First-principles data

orthorhombic Ag<sub>2</sub>HgSiSe<sub>2</sub>Te<sub>2</sub> (Aem2, #39) was studied in MACE-MPA-0+D3(BJ) (machine-learned potential), where its highest zone-centre vibration of the computed cell equals 367.1 cm⁻¹.
tetragonal Ti<sub>6</sub>MoCu(100) surface (I4/mmm, #139) (6.4 Å thick film) was studied in DFT-PBEsol, where its surface energy equals 2.04 J/m².
Within DFT-HSE06, a film, in (001) orientation, of ZnWO<sub>4</sub> (~8 Å thick ({101} of the parent tetragonal lattice)) is found to have a computed band gap of 3.49 eV.
Within DFT-PBEsol, tetragonal HfPd<sub>5</sub>Cu<sub>2</sub>(100) surface (I4/mmm, #139) (6.0 Å thick film) is found to have a work function of 4.82 eV.
Within PET-MAD-S 1.6 (machine-learned potential), orthorhombic Ti<sub>5</sub>Nb<sub>4</sub> (Fmmm, #69) (remark: doubtful: it relaxed to a cell whose proportions differ from the given one's by over 8%) is found to have an elastic Debye temperature of 216.3 K.
Measurements on Pb3O4 (P42/mbc) find a band gap of 2.1 eV (n-type). Nb substituting for Pb (6-fold site) in Pb3O4 (P42/mbc) (1 in 12) was studied in DFT-HSE06 (remark: doubtful: the run may have ended in a false, metastable or unconverged electronic or spin state), where its computed widest gap near the Fermi level equals 0.855 eV, its computed gap between filled and empty levels equals 0.000 eV, its net spin moment of the cell equals 0.000 μB and its largest spin moment on one atom equals 0.000 μB.
tetragonal Mn<sub>5</sub>Fe<sub>2</sub>Ni<sub>3</sub>(110) surface (P4/mmm, #123) (8.0 Å thick film) was studied in DFT-r2SCAN, where its magnetic moment equals 2.69 μB per atom.
Within DFT-r2SCAN, a neutral C vacancy defect (Vac<sub>C</sub>) (next to 3 Mo and 3 Ta) in trigonal Ta<sub>2</sub>WMoC<sub>4</sub> (P3m1, #156) (32 atoms per supercell, pure elements as reference) is found to have a formation energy of 1.49 eV.
A sheet of MnTe2S6 (C2/m) (2 layers) was studied in DFT-HSE06, where its ionization energy equals 5.88 eV.
Within HSE03, tetragonal Nb<sub>5</sub>Mo<sub>4</sub> (I4/mmm, #139) is found to have a density of states within about 0.2 eV of the Fermi level of 0.625 states/eV per atom.
tetragonal Ti<sub>3</sub>WCo<sub>2</sub> (P4/mmm, #123) was studied in SevenNet-0 (machine-learned potential), where its lowest optical phonon at the zone centre (negative if imaginary) equals 61.59 cm⁻¹.
Zr on the Ti site (Zr<sub>Ti</sub>) (site 2 of 2) in rhombohedral Ti<sub>4</sub>TaV<sub>3</sub>C<sub>4</sub> (R3m, #160) (1/8 substitution) was studied in DFT-PBEsol, where its substitution energy equals 0.34 eV.
Within PBEsol+DMFT, the (001) surface of CoAl12 (Im-3) (3.7 Å film) is found to have a largest lasting moment of a d shell in the paramagnet of 0.119 μB, a largest instantaneous moment of a d shell of 1.389 μB and a mass enhancement of the quasiparticles of 1.057.
Within SCAN+rVV10, tetragonal Rh<sub>2</sub>AgSi (P4/mmm, #123) is found to have a density of states within about 0.2 eV of the Fermi level of 0.442 states/eV per atom and a mean Fermi velocity of 5.495 10⁵ m/s.
Within r2SCAN+rVV10, Re substituting for Sn in 2H-SnS2 (P-3m1) (1 in 9) (remark: doubtful) is found to have a largest spin moment on one atom of 1.833 μB.
The (010) surface of Ca3Pd2Sn3 (C2/m) (9.2 Å film) was studied in DFT-HSE06 (remark: doubtful: the cells may differ in a second way, such as a distortion that only some of them made, so their differences needn't come from the stated change), where its work function equals 3.06 eV.
A neutral Al vacancy (site 2 of 6) in Al3PSb2 (P3m1) (36-atom cell) was studied in TASK, where its computed widest gap near the Fermi level equals 1.418 eV and its computed gap between filled and empty levels equals 0.000 eV.
A film, in (010) orientation, of MgCoGa<sub>2</sub> (thickness ≈ 7 Å, indices referred to the ordered cell) was studied in DFT-PBEsol, where its work function equals 4.44 eV.
Within rMS-RPBEl, rhombohedral Ag<sub>3</sub>Cu<sub>2</sub>Al<sub>3</sub> (R3m, #160) is found to have a density of states within about 0.4 eV of the Fermi level of 0.274 states/eV per atom.
A neutral W vacancy (site 1 of 4) in TaW2N3 (P3m1) (48-atom cell, from the pure elements) was studied in PET-OMat-S (machine-learned potential), where its formation energy equals 1.33 eV.
orthorhombic Cd<sub>4</sub>ZnS<sub>4</sub>Se(010) surface (Imm2, #44) (8.1 Å thick film) was studied in DFT-HSE06, where its mean distance to the nearest neighbour equals 2.450 Å, its distance between the film's outermost nuclei equals 6.776 Å and its shortest distance between two atoms equals 2.304 Å.
orthorhombic Ce<sub>2</sub>Si<sub>7</sub>(110) surface (Cmmm, #65) (17.1 Å thick film) was studied in DFT-PBEsol (remark: doubtful: the average over energy may be far from the value at the Fermi level itself, and can even change the other way), where its density of states within about 0.2 eV of the Fermi level equals 0.947 states/eV per atom.
monoclinic HfZrI<sub>2</sub>Br<sub>2</sub>Cl<sub>2</sub> (C2, #5) was studied in r2SCAN+D3(BJ), where its formation energy equals -1.71 eV per atom.
VCo3 (Pm-3m) was studied in r2SCAN+SOC, where its density of states within about 0.4 eV of the Fermi level equals 0.794 states/eV per atom.